First-principles data

With optB88-vdW//rev-vdW-DF2, we obtain for the surface reaction RhF6(ads) + B(ads) → RhF5(ads) + BF(ads) on Rh(111) bearing 23.8 preadsorbed B per nm² (1.01 nm² surface supercell) (remark: the same calculation in rev-vdW-DF2 missed its lab check on clean surfaces' barriers; the surface itself rearranges; the layer rearranges into a lower form than its reference; an adsorbed state may be short-lived; the layer has a lower arrangement that the search missed; the barrier may be too high, as the path starts above the reactants' lowest state; only an estimate, as no saddle converged; further bonds break past the saddle) an activation barrier from the separately adsorbed reactants of 1.88 eV. Calculations on a Rh-for-Zr substitution in monoclinic zirconium oxide (charge +1, spin 1, about C1 symmetry, nucleus: O with 1 Rh at 2.14 Å and 3 Zr at 2.17 to 2.45 Å, 2.14 Å from the atom with the most spin) with HSE06 yield an isotropic ¹⁷O hyperfine coupling a of -2.40 MHz, an axial ¹⁷O hyperfine coupling b (A∥ = a + 2b) of -3.35 MHz, a quadrupole coupling eQVzz/h of ¹⁷O of -4.56 MHz, a field-gradient asymmetry η of 0.03, a net spin on the atom (in its Voronoi cell) of 0.029 electrons and a net s spin on the atom (in its PAW sphere) of 0.001 electrons. Calculations on the post-reactive complex for BHBr2 + AlH3 → BH2Br + AlH2Br (ligand exchange, gas phase) (spin multiplicity 1) with ωB97M-V//ωB97X-D3(BJ) (remark: not checked against measurements) yield an enthalpy at 298 K relative to the separated reactants of -227.4 kJ/mol. With harmonic transition-state theory on r²SCAN+rVV10//rev-vdW-DF2, we obtain for CH3CH2OH(ads) → CH2CH2OH(ads) + H(ads) on MeCp-covered Ru(0001) (1.9 MeCp/nm²) (1.59 nm² surface supercell) (remark: the same calculation in rev-vdW-DF2 missed its lab check on clean surfaces' barriers) a log10 of the forward rate constant in s⁻¹ (200 °C) of 3.8, a log10 of the forward rate constant in s⁻¹ (300 °C) of 5.2, a log10 of the forward rate constant in s⁻¹ (400 °C) of 6.3 and a log10 of the backward rate constant in s⁻¹ (300 °C, per site at unit coverages) of 3.2. With RPBE//rev-vdW-DF2, we obtain for the decomposition of adsorbed SiFI to adsorbed SiF and adsorbed I on silicon-terminated HfSi(210) (indexed with b < c < a) an activation barrier from the adsorbed reactant of 0.54 eV. Calculations on a Li-for-Al substitution neighboring a Ge-for-Al substitution in AlN (aluminum nitride) (charge 0, spin 1/2, about Cs symmetry, nucleus: N with 3 Al at 1.89 Å and 1 Li at 2.33 Å, with the most spin) with DD-PBE0 on HSE06 geometries yield an isotropic ¹⁴N hyperfine coupling a of 20.9 MHz, an axial ¹⁴N hyperfine coupling b (A∥ = a + 2b) of 34.9 MHz, a quadrupole coupling eQVzz/h of ¹⁴N of 5.46 MHz and a net spin on the atom (in its Voronoi cell) of 0.745 electrons. With HSE06, we obtain for OH2 on S's site in free-standing monolayer 2H-MoS2 a most stable charge with Fermi level in mid gap of 0.00 e, a highest stable charge of 2 e and a lowest stable charge of 0.00 e. Calculations on a single Cu adatom on bare cubic TaN(100), distorted with transition-state theory on r²SCAN+rVV10 with rev-vdW-DF2's prefactor (remark: this method missed its lab check on barriers; the slab's magnetism may be an artefact; a soft, vacancy-free slab, unlike the real crystal) yield a rate per path of hopping in the second easiest direction (25 °C) of 2.5e+07 s⁻¹, a rate per path of hopping in the second easiest direction (100 °C) of 2.4e+08 s⁻¹ and a rate per path of hopping in the second easiest direction (250 °C) of 3.2e+09 s⁻¹. Calculations on polar orthorhombic (Pca21) Hf0.25Zr0.75O2 with Ca on 6.25% of the cation sites and compensating vacancies on 3.12% of the O sites (σ = 0, Zr23Hf7Ca2O62 SQS (one configuration), homogeneous P reversal through Pbcm, O anions traversing the metal planes) with PBEsol (remark: the same calculation in r2SCAN+rVV10 missed its lab check; real films switch at far lower fields) yield an intrinsic coercive field from the path's steepest slope (forward) of 17.2 MV/cm and an intrinsic coercive field from the path's steepest slope (backward) of 17.1 MV/cm. Calculations on Bi on Si's site in Si2ON2 (space group Cmc21) with r2SCAN yield a Bader charge of the Bi atom (defect charge -3) of 1.10 e. With RPBE at r²SCAN's lattice, we obtain for an interstitial H atom neighboring a Si-for-Al substitution in rhombohedral lanthanum aluminum oxide (C1-symmetric defect with net charge 0) (remark: may depend on the cell's size and k-points) a bond length H-Al (at the defect) of 1.843 Å and a mean distance from Si to 2 O neighbours (for the defect's Si) of 1.772 Å. With rev-vdW-DF2, we obtain for the reaction C2H2* → 2 CH* on Si-terminated ZrSi2(021) (axes c < a < b) (remark: not checked against measurements) a reaction energy (each species adsorbed separately) of -0.59 eV. Calculations on vanadium interstitial in amorphous Ru50Zr50 (seeded in the largest open-volume sites and relaxed, site-averaged) with PBEsol on r²SCAN geometries (remark: not checked against measurements; a learned potential made the glass; some hops end in hardly any well) yield a solution energy at the easiest hop's saddle (against bulk V) of 1.41 eV. With RPBE on r²SCAN geometries, we obtain for Cu diffusion by exchange with a vacancy in RhSi (rhodium silicide) (space group Pnma, #62) (Rh sublattice, paired with V_Rh, lattice parameters b < a < c) (remark: not checked against measurements; an upper bound; activation energies built on it missed their lab check) a migration barrier (along [010]) of 2.74 eV, a upper bound on the migration barrier (within the (001) plane) of 2.88 eV, a upper bound on the migration barrier (in all three dimensions) of 3.24 eV and a top of the highest hop in which the guest moves (above the lowest guest-vacancy pair) of 1.91 eV. Calculations on a substitutional Zn atom neighboring a substitutional Zn atom in Si (silicon) (spin magnetic moments of 1 and 0 μB in charge states -1 and -2, respectively) with r2SCAN (remark: depends on the cell's size; this method missed its lab check) yield a transition level above valence band (-1/-2) of 0.47 eV and a transition level below conduction band (-1/-2) of 0.30 eV. With r2SCAN, we obtain for an O atom (bonded to 2 In and 1 Ga; 3.66 Å from the defect) at an O vacancy with one H 3.6 Å away (charge -1; as H on metal; the missing O was bonded to 1 In and 2 Ga; the metals nearest to the vacant site are In at 1.5 Å, Ga at 1.7 Å, In at 2.5 Å, Ga at 3.0 Å and Ga at 3.3 Å) in a-InGaO (In:Ga = 1:2) (remark: such values missed their lab check; a learned potential made the glass; metals trap two of the electrons, and in HSE06 such forms are almost never as stable as charge +1) a quadrupole coupling C_Q of ¹⁷O of 4.99 MHz and a field-gradient asymmetry η of 0.59. Calculations on polar orthorhombic HfO2 (space group Pca2_1) with 9.38% of the cations replaced by Sc and 9.38% by P (σ = 0, Hf26Sc3P3O64 SQS (one configuration), homogeneous P reversal through Pbcm, O anions traversing the metal planes) with HSE06 on r²SCAN+rVV10 geometries yield a theoretical band gap (at the transition state) of 5.36 eV. With DD-PBE0 on HSE06 geometries, we obtain for a Co-for-Si substitution in 3C-silicon carbide (space group F-43m, #216) (3C polytype, charge 0, spin 1/2, about Cs symmetry, nucleus: Si with 4 C at 1.87 to 1.89 Å, 3.13 Å from the atom with the most spin, mean of 2 alike) a net spin on the atom (in its Voronoi cell) of 0.013 electrons. Calculations on a vacant O site neighboring a Ca-for-Ga substitution in monoclinic gallia (charge +3, spin 1, on the Ga site with 4 O at a mean 1.84 Å and the O site with 3 Ga at a mean 1.91 Å, about C1 symmetry, nucleus: Ga with 4 O at 1.81 to 1.91 Å, 1.91 Å from the atom with the most spin, mean of 2 alike) with HSE06 (remark: the isotropic part lacks core polarization) yield a principal ⁶⁹Ga hyperfine value (smallest in size) of -36.1 MHz, a principal ⁶⁹Ga hyperfine value (middle in size) of -37.1 MHz and a principal ⁶⁹Ga hyperfine value (largest in size) of -38.3 MHz. Calculations on the recoil ejection of Cl from the surface of chlorinated rutile TiO2(110), with 2.6 terminal Cl and 2.6 bridging Cl per nm² (kick along the outward normal to the Cl atom, which has 1 Cl-Ti bond to the surface and is outermost, 1.15 nm² cell at 0 K) with r²SCAN molecular dynamics (remark: not checked against measurements) yield a threshold recoil energy of 4.54 eV and a ratio of the threshold recoil energy to the frozen-atom removal energy of 1.10. Calculations on OH/H-terminated Ge(100)-(2×1), one OH and one H per dimer with the OH all on one side of the row, with 0.8 OH per nm² replaced by F (surface unit cell of 1.28 nm²) with r²SCAN+rVV10 yield a mean Bader charge (added F bonded to 1 Ge) of -0.73 e and a mean F-Ge bond length (added F bonded to 1 Ge) of 1.763 Å. With r²SCAN+rVV10, we obtain for a surface Si atom (bonded to 4 Ni and Si, and to Cl of the adsorbate; level with the adsorbate-free surface's top heavy atom) beside intact adsorbed GaCl3 on bare Pnma-NiSi(010) (shortest cell edge along b) (coverage 0.89 × 10¹⁴ cm⁻²) (remark: the thin slab distorts; the surface is metastable, as it has a lower form; partly dissociated, with a bond stretched by over 18%; at best metastable, as a reacted form is lower) a shortest bond length Si-Ni of 2.28 Å, a longest bond length Si-Ni of 2.43 Å, a bond length Si-Si of 2.45 Å and a bond length Si-Cl (to the adsorbate) of 2.21 Å. With HSE06 on r²SCAN geometries, we obtain for Tl-substituted Si3Ge (P-4m2, 4.17% of the Si sublattice, dopant concentration 1.5×10²¹ cm⁻³) (chemically ordered alloy, supercell of neutral dopants, mm2 dopant site with 2 Si and 2 Ge nearest neighbors, lattice constants from undoped r2SCAN, SOC not included) (remark: not checked against measurements; another form is close in energy, and other methods may prefer it) a number of free holes per dopant of 1. Calculations on aluminum-doped Si3Ge (P-4m2) containing 1.9×10²⁰ cm⁻³ of substitutional Al_Si (0.521% of that sublattice) (chemically ordered alloy, supercell of neutral dopants, mm2 dopant site with 2 Si and 2 Ge nearest neighbors, lattice constants from undoped r2SCAN, SOC not included) with r2SCAN (remark: not checked against measurements; another form is close in energy, and other methods may prefer it) yield a dopant scattering potential for holes (rms matrix element times cell volume, between states 0.40 Å⁻¹ apart and 0.08 eV from the band edge) of 210 eV Å³. Calculations on O_i in a-In-Ga-Zn-O (In:Ga:Zn = 2:1:1) (at a site where it sits at charge 0 as a peroxide ion, one O bonded to In at 2.25 and 2.34 Å, the other O to In at 2.23, 2.29 and 2.30 Å, EF at the CBM, referenced to ½O2) with HSE06 (remark: a learned potential made the glass; not checked against measurements, and a related check on crystals missed; one site in one model; includes a lasting rearrangement of the glass) yield a formation energy (charge -2) of -0.78 eV. Calculations on a Ni-for-N substitution in W2N (ditungsten nitride) (space group I41/amd, #141) with PBEsol on r²SCAN geometries (remark: not checked against measurements; the host's order may not be its lowest) yield a solution energy (against bulk Ni and N2) of 3.99 eV. Calculations on Cd on Nb's site in NbSi2 (space group P6222) with r2SCAN (remark: not checked against measurements) yield a solution energy (against bulk Cd and bulk Nb) of 4.62 eV. Calculations on a Na-for-Al substitution in sapphire (aluminium oxide) (charge -1, spin 1/2, about C1 symmetry, nucleus: Al with 6 O at 1.84 to 2.01 Å, 1.87 Å from the atom with the most spin) with DD-PBE0 on HSE06 geometries (remark: the isotropic part lacks core polarization) yield an isotropic ²⁷Al hyperfine coupling a of -17.4 MHz and an axial ²⁷Al hyperfine coupling b (A∥ = a + 2b) of 1.08 MHz. Calculations on the reactant complex of the protolysis reaction CoCl2 + (CH3)3CNH2 → Co((CH3)3CNH)Cl + HCl in the gas phase (quartet spin state) with PBE0-D3(BJ)//ωB97X-D3(BJ) (remark: not checked against measurements) yield an enthalpy at 298 K relative to the separated reactants of -137.4 kJ/mol. Calculations on one impact of a neutral 25 eV Ar atom on GaN(0001) with three Cl for every four top Ga atoms (incidence along the normal, b = 1.78 Å to Cl at height 1.8 Å above the top and b = 1.85 Å to Cl at height 1.8 Å above the top, aimed 0.1 Å from the highest Ga atom, slab at 0 K, depths referenced to the host's highest atom, positive below, negative above) with r²SCAN molecular dynamics (remark: the total energy wasn't well conserved; one trajectory, not a mean) yield a kinetic energy of the projectile (at 41.8 fs) of 5.69 eV, a kinetic energy of the projectile (at 46.4 fs) of 4.73 eV, a kinetic energy of the projectile (at 138.4 fs) of 0.60 eV, a kinetic energy of the projectile (at 220.3 fs) of 1.39 eV, a kinetic energy of the projectile (at 270.8 fs) of 1.49 eV and a kinetic energy of the projectile (at 338.2 fs) of 1.58 eV. With r²SCAN+rVV10, we obtain for a (001)-stacked superlattice of perovskite-structured BaTiO3 and BaSnO3 (2 and 2 cation planes in turn, stress-free, space group Amm2, pseudocubic axes a ≤ b) (remark: not checked against measurements) a mean polar displacement of Ti along a of 0.143 Å, a mean polar displacement of Ti along b of 0.143 Å, a mean polar displacement of Ti along c of 0.000 Å and an ionic polarization from formal charges of 14.4 μC/cm². With ωB97M-V//ωB97X-D3(BJ), we obtain for the bimolecular gas-phase exchange HfH(CH3O)3 + AlH3 → HfH2(CH3O)2 + AlH2(CH3O) (remark: not checked against measurements; the saddle lies below the separated products) an activation enthalpy at 298 K (from separated reactants, singlet path) of -49.2 kJ/mol.